Computed values

formula	space group	case	theory	remark	result	measured
AgCoAl	#107	(110) slab, 6.1 Å thick film	PBEsol	-	work function 4.70 eV	-
In₂Ga₂AlP₅	#160	-	PET-OMat-S+D3(BJ) (machine-learned potential)	-	shear modulus (Hill average) 39.12 GPa; Young's modulus (Hill average) 99.90 GPa; elastic constant C11 132.6 GPa; elastic constant C12 47.55 GPa; elastic constant C13 39.95 GPa; elastic constant C33 151.1 GPa	-
Hf₂ZrSe₆	#12	2D sheet, 2L	GLLB-SC	-	computed band gap 1.02 eV	-
Ni3Al4	C2/m	(001) surface, 13.6 Å film	LDA	doubtful: it includes the strain energy of another functional's geometry	surface energy 1.86 J/m²	-
L10 FePt	-	(101) slab, 6.5 Å thick film	MACE-MPA-0 (machine-learned potential)	-	surface energy 1.70 J/m²	-
CaCu5-type YNi₅	-	Sr_{Y}, sublattice concentration 1/6	PBEsol	-	lattice constant a 4.833 Å; lattice constant c 3.896 Å; mean distance from the doped site to its 18 nearest neighbours 3.036 Å; change in volume per atom 1.020 %	-
2H-SiGe	-	-	GFN1-xTB (tight binding)	-	energy of mixing from Si and Ge in the P63/mmc structure -50.06 meV/atom	-
TaTiSi2	Pmc21	(010) surface, 10.0 Å film	PBEsol	-	density of states at the Fermi level 0.515 states/eV per atom	-
GeSn₂S₃Se₃	#8	2D sheet, 2L	r2SCAN+rVV10	-	cleavage energy 0.29 J/m²	-
NiP	#61	-	RPBE	-	density of states within about 0.4 eV of the Fermi level 0.373 states/eV per atom	-
Cd2ZnSeTe2	P3m1	N substituting for Se, 1 in 4	PBEsol	-	lattice constant a 4.290 Å; lattice constant c 10.75 Å; mean distance from the doped site to its 4 nearest neighbours 2.171 Å; change in volume per atom -5.240 %	-
Fe	I4/mmm	neutral Fe vacancy, 32-atom cell, from the pure elements	PBE	-	defect formation energy 2.05 eV	Fe (α, Im-3m): vacancy formation energy 1.6 eV (paramagnetic)